| compound | case | theory | remark | E(+4/+3) − E_V, with E_V of amorphous Al2O3 [eV] |
|---|---|---|---|---|
| oxygen vacancy with 2 incorporated hydrogen atoms near the interface of amorphous Al2O3 on amorphous SiO2 | within non-crystalline Al2O3, 5.2 Å from interface no. 1 | DFT-r2SCAN | one site in one model; a metastable level in HSE06; the passivant doesn't stay bonded at the defect; includes a wider rearrangement of the stack; an unsure charge correction; the same calculation in HSE06 missed its lab check | 2.91 |